DFT results

[LAK on r2SCAN geometries] InGaZnO4 in the amorphous phase, Zn atom (neighbours O at 1.94, 2.01 and 2.03 Å; H at 1.77 Å; nearest metal Zn at 3.10 Å; 1.77 Å from the defect) at an O vacancy holding one H (charge 0; as H on metal; the missing O was bonded to 1 Ga and 3 Zn; nearest metals Zn at 1.7 Å, Zn at 1.9 Å, Ga at 2.1 Å, Zn at 2.2 Å and In at 3.4 Å) (remark: a learned potential made the glass; it may ionize in a larger cell; this form is never the stable one in HSE06): net s spin on the atom (in its PAW sphere) = 0.006 electrons, net p spin on the atom (in its PAW sphere) = 0.009 electrons, net d spin on the atom (in its PAW sphere) = 0.009 electrons
[HSE06 on r2SCAN geometries] amorphous In-Ga-Zn oxide (In:Ga:Zn = 3:1:2), O atom (neighbours Ga at 1.90 Å (which has 4 O), Zn at 1.94 Å (4 O), Ga at 2.13 Å (5 O), Ga at 2.30 Å (4 O); 2.84 Å from the defect) at an O vacancy with one H 2.7 Å away (charge 0; as H on metal; the missing O was bonded to 1 In, 1 Ga and 2 Zn; the metals nearest to the vacant site are Ga at 1.7 Å, In at 2.0 Å, Zn at 2.8 Å, Zn at 3.0 Å and Zn at 3.0 Å) (remark: a learned potential made the glass; it may ionize in a larger cell; this form is never the stable one in HSE06): net s spin on the atom (in its PAW sphere) = 0.004 electrons, net p spin on the atom (in its PAW sphere) = 0.054 electrons
[HSE06 on r2SCAN geometries] amorphous Ga2O3, H atom (neighbours Ga at 1.56 Å (which has 2 O); nearest O at 2.41 and 2.59 Å) at an O vacancy with one H 2.1 Å away (charge 0; as H on metal; the missing O was bonded to 3 Ga; the metals nearest to the vacant site are Ga at 1.1 Å, Ga at 1.8 Å, Ga at 3.0 Å, Ga at 3.5 Å and Ga at 3.7 Å) (remark: a learned potential made the glass; this form is never the stable one in HSE06): net s spin on the atom (in its PAW sphere) = 0.077 electrons
[LAK on r2SCAN geometries] indium gallium oxide (amorphous, 1 In per 2 Ga), In atom (neighbours O at 2.07, 2.07, 2.11, 2.12 and 2.42 Å; nearest metal Ga at 3.16 Å; 4.35 Å from the defect) at an O vacancy with one H 2.4 Å away (charge 0; as H on metal; the missing O was bonded to 2 In and 1 Ga; the metals nearest to the vacant site are Ga at 1.7 Å, In at 2.0 Å, In at 2.6 Å, In at 3.1 Å and Ga at 3.5 Å) (remark: a learned potential made the glass; this form is never the stable one in HSE06): net s spin on the atom (in its PAW sphere) = 0.002 electrons, net p spin on the atom (in its PAW sphere) = 0.001 electrons, net d spin on the atom (in its PAW sphere) = 0.000 electrons